Computed values

Calculations on a (210)-oriented surface of Zn2TiGeN4 in Pc with DFT (r2SCAN) yield a surface energy of 1.75 J m-2.
With r2SCAN+U, we obtain for a (110)-oriented surface of Fe2MoO6 in Pbcn a surface energy of 0.89 J m-2.
Calculations on the (221) surface of Ta4PtP in P4/mcc with DFT (r2SCAN) yield a surface energy of 2.56 J m-2.
Calculations on a (310)-oriented surface of TaRu3C in Pm-3m with DFT (r2SCAN) yield a surface energy of 2.14 J m-2.
Calculations on the (211) surface of LiCd3 in Pm-3m with DFT (r2SCAN) yield a surface energy of 0.62 J m-2.
With r2SCAN+rVV10, we obtain for a (211)-oriented surface of Sr4Sb2Se in I-42d (remark: perhaps lowered by a distortion) a surface energy of 0.72 J m-2.
Measurements on SiC (hexagonal, P63mc) find a mean surface energy of 3 J/m². With DFT (r2SCAN), we obtain for a (010)-oriented surface of SiC in Pbam a surface energy of 2.67 J m-2.
Calculations on a (310)-oriented surface of ordered TlGa0.5Al0.5Te2 in I-42m with r2SCAN+rVV10 yield a surface energy of 0.39 J m-2.
Calculations on the (0001) surface of Al2Ti5N8H2 in P-3m1 with DFT (r2SCAN) yield a surface energy of 0.03 J m-2.
With DFT (r2SCAN), we obtain for a (-111)-oriented surface of Fe3CoSi4 in P1 a surface energy of 2.12 J m-2.
With DFT (r2SCAN), we obtain for the (10-10) surface of Nb19Ge5 in P-3 a surface energy of 2.11 J m-2.
Calculations on a (02-21)-oriented surface of IrGaSi6 in R-3 with DFT (r2SCAN) yield a surface energy of 1.19 J m-2.
Calculations on a (001)-oriented surface of Sn16O31 in Fmm2 with DFT (r2SCAN) (remark: may be polar) yield a surface energy of 1.23 J m-2.
Calculations on a (20-23)-oriented surface of TiWC2 in P6_3/mmc with DFT (r2SCAN) yield a surface energy of 2.93 J m-2.
With DFT (r2SCAN), we obtain for a (210)-oriented surface of ordered Ga0.5Al0.5Sb0.75As0.25 in C2 a surface energy of 0.63 J m-2.
Calculations on a (101)-oriented surface of ordered ZnHf0.5Ti0.5N2 in Pc with DFT (PBEsol) yield a surface energy of 1.40 J m-2.
Calculations on a (31-1)-oriented surface of Nb2Cr2C3 in C2/m with DFT (r2SCAN) yield a surface energy of 1.90 J m-2.
With DFT (r2SCAN), we obtain for the (101) surface of La2Si2As2P3H in P21 a surface energy of 0.67 J m-2.
With DFT (r2SCAN), we obtain for a (111)-oriented surface of L12 ScGa3 in Pm-3m a surface energy of 0.84 J m-2.
Calculations on a (001)-oriented surface of ordered CuGa0.6Al0.4Se1.8S0.2 in C2 with DFT (r2SCAN) yield a surface energy of 0.63 J m-2.
Calculations on a (110)-oriented surface of Ag3Hg in Pm-3m with DFT (r2SCAN) yield a surface energy of 0.87 J m-2.
With r2SCAN+rVV10, we obtain for the (0001) surface of TlHg3Cd3SnSb3Se12 in R3 a surface energy of 0.46 J m-2.
With DFT (PBEsol), we obtain for a (11-20)-oriented surface of TiTaRe2 in R-3m a surface energy of 3.32 J m-2.
Calculations on a (103)-oriented surface of Ba4PdAs2 in I-42d with r2SCAN+rVV10 (remark: may be polar) yield a surface energy of 0.72 J m-2.